{"compound": "amorphous In-Ga-Zn oxide (In:Ga:Zn = 3:2:1)", "system": "random O atom, defect-free", "method": "r2SCAN with half a core hole", "remark": "such values missed their lab check; a learned potential made the glass", "normalized first moment of the O K-edge absorption spectrum over 528–548 eV (1 eV broadening, calibrated to the measured ZnO peak, 4-site average for O bound to 2 In, 1 Ga and 1 Zn) [eV]": 538.77, "site-averaged O K-edge NEXAFS centroid for the 3 atoms with a first coordination shell of 2 In and 1 Zn (528–548 eV window, 1 eV broadening, calibrated to the experimental peak position of ZnO) [eV]": 538.47, "site-averaged O K-edge NEXAFS centroid for the 7 atoms with a first coordination shell of 3 In and 1 Ga (528–548 eV window, 1 eV broadening, calibrated to the experimental peak position of ZnO) [eV]": 538.80, "site-averaged O K-edge NEXAFS centroid for the 5 atoms with a first coordination shell of 3 In and 1 Zn (528–548 eV window, 1 eV broadening, calibrated to the experimental peak position of ZnO) [eV]": 538.37, "centroid of the O K-edge X-ray absorption spectrum between 528 and 548 eV, broadened by 1 eV, aligned to the experimental peak of ZnO and averaged over the 5 sites where O is coordinated by 4 In [eV]": 538.62, "site-averaged O K-edge NEXAFS centroid for the 3 atoms with a first coordination shell of 1 In and 2 Ga (528–548 eV window, 1 eV broadening, calibrated to the experimental peak position of ZnO) [eV]": 539.28}